{"formula": "In-Zn-O in the amorphous phase (In:Zn at. ratio 1:3)", "case": "In atom (bonded to 6 O; to 4 O without the defect; 2.60 Å from the defect) at interstitial H (charge +1; as a hydroxyl; nearest metals Zn at 2.4 Å, Zn at 2.5 Å, In at 2.6 Å, In at 2.9 Å and Zn at 2.9 Å)", "xc": "r2SCAN meta-GGA", "remark": "such values missed their lab check, which had only other elements; a learned potential made the glass; includes a lasting rearrangement of the glass", "quadrupole coupling C_Q of ¹¹⁵In [MHz]": -221, "field-gradient asymmetry η": 0.89}